With r2SCAN+rVV10, we obtain for the band of the rock of CH3 bonded to Si (mixed with the motion of the slab's own bonds; the 2nd highest in wavenumber of 3 such; 3 modes per cell) at the reacting site after the step O-H* + SiMe3(NC4H8) → O-SiMe2(NC4H8)* + CH4 on amorphous SiO$_2$ surface model (OH coverage = 4.1 nm⁻²) (slab model with a cell area of 1.5 nm²) (remark: not checked against measurements; one small patch, and a learned potential made the glass; the product may have lower forms) an infrared intensity (per cell, field normal to the surface) of 7.2 km/mol.